PBEsol+D3(BJ) gives monoclinic HgAg₂GeTe₂S₂ (C2) (remark: doubtful: it includes the strain energy of another functional's geometry) a ΔH_mix relative to Ag₂HgGeS₄ (I4̄2m) and Ag₂HgGeTe₄ (I4̄2m) of 5.189 meV per atom.